Simulation summary

According to PET-OMat-S (machine-learned potential), ScLi6Na (R-3m) has a polycrystalline shear modulus in the Voigt-Reuss-Hill approximation of 4.11 GPa, an isotropic Young's modulus in the Voigt–Reuss–Hill (VRH) scheme of 11.33 GPa, a stiffness matrix element C11 of 25.37 GPa, a stiffness matrix element C12 of 13.82 GPa, a stiffness matrix element C13 of 8.59 GPa and a stiffness matrix element C33 of 25.75 GPa.
According to PBEsol, Ag2KCsO2 (Immm) has an energy of mixing ΔE_mix (reference states: CsAgO and KAgO, both in space group I4/mmm) of 18.90 meV per atom.
At the PBE level, MnHgO3 (Pm-3m) shows a largest on-site spin moment of 2.350 Bohr magnetons.
At the PBE+D3(BJ) level, an atomically thin sheet of WNbS4 (Pm) (2 ML) shows a mean nearest-neighbour distance of 2.420 angstrom, a separation of the outermost nuclei along the surface normal of 9.076 angstrom and a mean spacing of neighbouring layers of 5.910 angstrom.
At the HSE06 level, the (11-20) surface of Al2NP (R3m) (3.4 Å film) shows a valence band maximum below the vacuum level of 6.46 eV.
At the PET-OMat-S (machine-learned potential) level, ordered CuIn0.5Al1.5 (Fmm2) (remark: without LO-TO splitting) shows a highest-frequency Γ mode without LO–TO splitting of 273 cm⁻¹.
At the PET-OMat-S (machine-learned potential) level, Cd2AsBr (11-20) (P3m1) (slab thickness = 4.4 Å) shows a surface energy γ of 0.09 J/m2.
At the PBEsol level, a neutral Se vacancy defect (VSe) in a sheet of WSe2 (supercell size: 36 atoms) shows a valence band maximum below the vacuum level of 5.17 eV.
According to PBE, NbHfN2 (11-20) (P-6m2) (slab thickness = 7.6 Å) has a surface energy γ of 2.34 J/m2.
According to SevenNet-0 (machine-learned potential), NbTiGe2Si2 (C2) (remark: without LO-TO splitting) has a highest-frequency Γ mode without LO–TO splitting of 288 cm⁻¹.
According to revPBE+D3, layered hexagonal AlN (10-10) (P6_3/mmc) (slab thickness = 11.5 Å) has a valence band maximum below the vacuum level of 4.53 eV. As measured, AlN (P63mc) has an ionisation energy of 9.5 eV (air-exposed epitaxial film, unchanged after sputter and anneal, synchrotron ARUPS).
At the LDA level, a neutral Li vacancy defect (VLi) in AgLiKI3 (Pmm2) (pure-element reservoirs, 24-atom supercell) (remark: doubtful) shows an energy of formation of 2.86 eV.
At the PBEsol level, FeMnP2 (010) (Pmn2_1) (slab thickness = 15.5 Å) shows a mean nearest-neighbour distance of 2.228 angstrom, a distance between the top and bottom atomic planes of the slab of 14.75 angstrom and a shortest interatomic distance d_min of 2.220 angstrom.
According to PBEsol, a sheet of HfTaS2Se2 (Pm) (2 layers) has a density of states within about 0.2 eV of the Fermi energy of 0.349 states/eV per atom.
At the PBEsol level, WCoP (001) (Pnma) (slab thickness = 13.4 Å) shows a workfunction of 4.40 eV.
At the PBEsol level, Ag3Pt (Pm-3m) shows a lattice parameter a of 4.011 angstrom, a density ρ of 13.35 g/cm³, a mean nearest-neighbour distance of 2.836 angstrom and a shortest interatomic distance d_min of 2.836 angstrom.
At the PBE level, Ag (Fm-3m) shows a lattice parameter a of 4.148 angstrom, a density ρ of 10.04 g/cm³, a mean nearest-neighbour distance of 2.933 angstrom and an avg. distance from Ag to its 12 NNs of 2.933 angstrom. In the lab, Ag (Fm-3m) shows a = 4.079 Å (fcc, X-ray diffraction) and a density of 10.51 g/cm³ (fcc).
At the r2SCAN level, a neutral N vacancy defect (VN) (site 5 of 8) in ordered Si0.5Ge2.5N4 (Pm) (supercell size: 28 atoms) shows a computed largest energy gap near the Fermi level of 0.603 eV and a computed E_LUMO − E_HOMO of 0.000 eV.
At the HSE06 level, Ti2AlGaO6 (R3) shows a magnetic moment per atom of 0.20 Bohr magnetons per atom.
At the PBE level, the (0001) surface of GaAlO3 (R-3) (4.5 Å film) shows a CBM depth below vacuum of 3.14 eV.
According to PBE, ZnPdTi2 (110) (P4mm) (slab thickness = 9.0 Å) has a workfunction of 4.32 eV.
At the r2SCAN level, a (100) slab of lautite (CuAsS) (Pnma) (slab thickness = 11.2 Å) shows a CBM depth below vacuum of 4.10 eV.
According to PBE+D3(BJ), ZnAgLaAs2 (11-20) (P3m1) (slab thickness = 4.3 Å) (remark: doubtful: it includes the strain energy of another functional's geometry) has a surface energy γ of 0.92 J/m2.
At the PBEsol level, Ni (001) (slab thickness = 10.4 Å) shows a magnetic moment per atom of 0.64 Bohr magnetons per atom.